Simulation summary

LDA gives SiO2 (I41/amd) (remark: doubtful: it includes the strain energy of another functional's geometry) a relative energy E_rel (reference: P1 structure) of 10.13 meV/atom.